Compound	Symmetry	System	Functional	Surface energy γ [J/m²]
ZrTiSi₂ (zirconium titanium silicide)	Pmn2₁	(100) face, 5.6 Å thick film	DFT (PBE)	1.82